With harmonic transition-state theory on rev-vdW-DF2, we obtain for the reaction CH3CH2OH* → CH3CHOH* + H* on Ru(0001) precovered with 2.9 CH2CHCH2 per nm² (1.02 nm² cell) (remark: this method missed its lab check on clean surfaces' barriers; any barrier to entering the layer is left out) a log10 of the reaction probability per collision from the gas (300 °C, if the layer doesn't block it) of -5.6.
With harmonic transition-state theory on optB88-vdW//rev-vdW-DF2, we obtain for N2H4* → 2 NH2* on CO-precovered Mo(110) (7.1 CO/nm²) (cell cross-section 1.12 nm^2) (remark: the same calculation in rev-vdW-DF2 missed its lab check on clean surfaces' barriers; any barrier to entering the layer is left out) a log10 of the reaction probability per collision from the gas (300 °C, if the layer doesn't block it) of 0.0.